Computed values

formula & case & method & remark & result \\
\hline
Mo deposition on an Mo(110) substrate by thermal ALD with sequential exposures to MoI$_{4}$ and then CH$_{3}$CH$_{2}$OH & doses: 10 Pa for 2 s then 100 Pa for 10 s, with 5 s purges & a mean-field microkinetic model on optB88-vdW//rev-vdW-DF2 (worse than guessing on published processes) & this model missed its lab check; unlimited, CVD-like growth from an endless supply of gas, with solid C favoured & net Mo growth per cycle (300 °C) 1.3 atoms/nm²; net Mo growth per cycle (400 °C) 29 atoms/nm² \\
MoO$_{2}$Cl$_{2}$/Si$_{2}$H$_{6}$ thermal ALD of MoSi$_{2}$ (MoO$_{2}$Cl$_{2}$ dosed first) on Si-terminated t-MoSi$_{2}$(112) (t = tetragonal) & doses: 10 Pa for 2 s then 100 Pa for 10 s, with 5 s purges & a mean-field microkinetic model on RPBE//rev-vdW-DF2 (worse than guessing on published processes) & this model missed its lab check; some by-products' volatility is assumed; saturation is unsure, as dense layers rebuild the surface; no growth of MoSi2, with solid SiO2 favoured; that may be false, as this functional puts deposition too far uphill; not yet steady & net Mo growth per cycle (400 °C) 0.030 atoms/nm²; net Si growth per cycle (400 °C) 0.059 atoms/nm² \\